DFT results

* MgRhGe (P4/nmm): r2SCAN meta-GGA K_0 107 GPa
* cuspidine-type La4Ga2O9, Nb atom occupying a Ga lattice site: the study of a defect in HSE06 (with r2SCAN's lattice and size correction) donor ionisation energy E_C − E_D calculated with HSE06 1.24 eV, defect acceptor ionization energy E_A − E_V calculated with HSE06 4.20 eV, deepest defect level from the nearest band edge (HSE06) 1.74 eV
* (0001) hexagonal CaAgP surface (P63/mmc, #194): r2SCAN meta-GGA (remark: may be polar) surface formation energy 1.42 J/m²
* tetragonal SrNi4As2 (P42/mnm, #136): r2SCAN+rVV10 K_0 133 GPa